First-principles data

formula & space group & method & density [g/cm³] & mean distance to the nearest neighbour [Å] & lattice constant a [Å] & lattice constant b [Å] & lattice constant c [Å] & mean distance from As to its 3 nearest neighbours [Å] \\
\hline
Fr4Zn2Cd2SbAs3 & #44 & DFT-PBEsol & 6.387 & 3.003 & 4.493 & 23.63 & 7.806 & 2.573 \\